Calculated properties

When LaPt<sub>4</sub>Ga<sub>6</sub> (space group #187) is calculated with DFT-HSE06, the density of states within about 0.4 eV of the Fermi level is 0.322 states/eV per atom.

We ran DFT-r2SCAN on Mn<sub>3</sub>Fe<sub>2</sub>Pd<sub>2</sub>Ni<sub>3</sub> (space group #99) and found that its density of states within about 0.4 eV of the Fermi level is 0.510 states/eV per atom, its spin polarisation near the Fermi level is -49.08 % and its largest spin moment on one atom is 3.843 μB.

We ran DFT-HSE06 on VSnO<sub>2</sub> (space group #166) and found that its density of states within about 0.4 eV of the Fermi level is 0.096 states/eV per atom, its spin polarisation near the Fermi level is 10.03 % and its largest spin moment on one atom is 1.694 μB.

When the Zn<sub>Mg</sub> defect in Ca<sub>2</sub>Mg<sub>3</sub>Pd (space group #166) (with 8.33% zinc) is calculated with HSE12, the density of states within about 0.4 eV of the Fermi level is 0.428 states/eV per atom.

We ran optB88-vdW on the In<sub>Bi</sub> (q = 0) defect (next to 8 Bi and 4 Ca) in Ca<sub>2</sub>InBi<sub>5</sub> (space group #139) (32-atom simulation cell) and found that its density of states within about 0.4 eV of the Fermi level is 0.507 states/eV per atom.

We ran DFT-HSE06 on Al substituting for Sn (10-fold site) in Pt2Sn3 (space group P63/mmc) (16.7% Al) and found that its density of states within about 0.4 eV of the Fermi level is 0.242 states/eV per atom.

We ran r2SCAN+SOC on the V<sub>Au</sub> (q = 0) defect in YAuSi (space group #187) (36-atom simulation cell) and found that its density of states within about 0.4 eV of the Fermi level is 0.517 states/eV per atom.

When Ba<sub>4</sub>Sc<sub>3</sub>O<sub>10</sub> (space group #139) is calculated with MS-PBEl, the density of states within about 0.4 eV of the Fermi level is 0.965 states/eV per atom.